Computed values

1. KCdBiCl6 (P312): PBEsol E_form -1.32 eV/atom
2. Ba4Mg4Si3Ge (Pm): MACE-MPA-0 (machine-learned potential) E_form -0.38 eV/atom